Calculated properties

According to GGA-PBEsol, AgMgAsO₄ (space group Cmcm, orthorhombic) (remark: without LO-TO splitting) has a highest-frequency Γ mode without LO–TO splitting of 850 cm-1. At the SOGGA level, SnGeSi2O8 (space group P2/m) shows a formation energy of -2.20 eV atom⁻¹.